Calculated properties

| Compound | Space group | Functional | Result |
|---|---|---|---|
| Ir3 La4 Ni1 | Pm, No. 6 | PET-OMat-S (machine-learned potential) | shear modulus (Hill average) 15.27 GPa; Young's modulus (Hill average) 41.07 GPa; highest zone-centre vibration of the computed cell 251.6 cm⁻¹; energy of mixing from LaIr and LaNi in the R-3m structure -7.182 meV/atom; Poisson's ratio (Hill average) 0.345; longitudinal speed of sound in a polycrystal 2.790 km/s |
| Ta3In | P4/mmm | PET-MAD-S 1.6 (machine-learned potential) | shear modulus (Hill average) 61.21 GPa; Young's modulus (Hill average) 160.8 GPa; elastic constant C11 188.1 GPa; elastic constant C12 112.5 GPa; elastic constant C13 119.6 GPa; elastic constant C33 214.0 GPa |